Simulation summary

| compound | space group | theory | remark | result |
|---|---|---|---|---|
| K2Ca2AsP | P-4m2 | DFT (r2SCAN) | doubtful | hole effective mass (harmonic mean over directions) 1.419 mₑ |
| CaLa2SnO6 | R3 | DFT (PBEsol) | - | hole effective mass (harmonic mean over directions) 1.477 mₑ; G_Hill 52.73 GPa; polycrystalline Young's modulus (Hill) 135.7 GPa; elastic stiffness c11 227.8 GPa; elastic stiffness c12 113.8 GPa |
| Mg2SiSe4 | I-42m | hybrid DFT (HSE06) | doubtful | hole effective mass (harmonic mean over directions) 0.920 mₑ |
| NaLiS | F-43m | DFT (r2SCAN) | doubtful | hole effective mass (harmonic mean over directions) 0.965 mₑ |
| InGaAs2O8 | Immm | HISS | - | hole effective mass (harmonic mean over directions) 1.419 mₑ; G_Hill 118.0 GPa; polycrystalline Young's modulus (Hill) 302.2 GPa; highest zone-center phonon frequency of the computed cell 885.1 cm-1; energy of mixing ΔE_mix (reference states: GaAsO4 and InAsO4, both in space group Cmmm) 24.17 meV atom⁻¹; Poisson's ratio νH in the Hill approximation 0.281 |
| CuCNSe | R3m | DFT (r2SCAN) | - | hole effective mass (harmonic mean over directions) 0.532 mₑ |
| In2Ga3Al2P7 | R3m | DFT (r2SCAN) | - | hole effective mass (harmonic mean over directions) 0.348 mₑ |
| ZrTiSnS6 | P3m1 | r2SCAN+D3(BJ) | - | hole effective mass (harmonic mean over directions) 0.919 mₑ |
| Al2Si2O7 | C2/m | DFT (r2SCAN) | doubtful | hole effective mass (harmonic mean over directions) 1.899 mₑ |
| Zn2SnTe4 | I-4 | DFT (r2SCAN) | - | hole effective mass (harmonic mean over directions) 0.223 mₑ |
| Al4S4TeSe | Cm | DFT (r2SCAN) | - | hole effective mass (harmonic mean over directions) 0.397 mₑ |
| barium thioaluminate (BaAl2S4) | I422 | DFT (r2SCAN) | doubtful | hole effective mass (harmonic mean over directions) 1.793 mₑ |
| potassium indium tungstate (KInW2O8) | P-3m1 | HLE17 | doubtful | hole effective mass (harmonic mean over directions) 3.448 mₑ |
| Zn2SnSe4 | P-42m | AM05 | doubtful: the gap is so narrow that the bands may be inverted | hole effective mass (harmonic mean over directions) 0.167 mₑ |
| ScIn2N3 | Imm2 | TASK | - | hole effective mass (harmonic mean over directions) 1.072 mₑ |
| Na2Li2Zn2Se3S | Cm | DFT (PBEsol) | - | hole effective mass (harmonic mean over directions) 0.531 mₑ; G_Hill 20.94 GPa; polycrystalline Young's modulus (Hill) 52.92 GPa; highest zone-center phonon frequency of the computed cell 429.1 cm-1; energy of mixing ΔE_mix (reference states: NaLiZnSe2 and NaLiZnS2, both in space group P3m1) 16.58 meV atom⁻¹; Poisson's ratio νH in the Hill approximation 0.263 |
| Hg2PI2 | P-1 | r2SCAN+D3(BJ) | - | hole effective mass (harmonic mean over directions) 1.112 mₑ |
| Na2SeI4 | I4/mmm | AK13 | - | hole effective mass (harmonic mean over directions) 2.241 mₑ |
| HfSi2S6 | P-31m | r2SCAN+D3(BJ) | - | hole effective mass (harmonic mean over directions) 0.764 mₑ; highest zone-center phonon frequency of the computed cell 486.0 cm-1; energy of mixing ΔE_mix (reference states: SiS2 and HfS2, both in space group P-3m1) 96.02 meV atom⁻¹ |
| Pb4GeTe5 | I4/mmm | DFT (r2SCAN) | - | hole effective mass (harmonic mean over directions) 0.108 mₑ |
| LiY2O3H | Immm | DFT (PBEsol) | - | hole effective mass (harmonic mean over directions) 0.760 mₑ; G_Hill 108.7 GPa; polycrystalline Young's modulus (Hill) 264.6 GPa; Poisson's ratio νH in the Hill approximation 0.217; polycrystalline longitudinal sound velocity 7.409 km s⁻¹ |
| CsPdO6I | P312 | DFT (LDA) | doubtful | hole effective mass (harmonic mean over directions) 5.474 mₑ |
| Zn2CdHgSe4 | I-42m | DFT (r2SCAN) | - | hole effective mass (harmonic mean over directions) 0.189 mₑ; highest zone-center phonon frequency of the computed cell 204.3 cm-1 |
| Zn6TaV3O16 | Cm | r2SCAN+D3(BJ)-ATM | - | hole effective mass (harmonic mean over directions) 1.694 mₑ; energy of mixing ΔE_mix (reference states: Zn3V2O8 and Zn3Ta2O8, both in space group Cmce) -0.511 meV atom⁻¹ |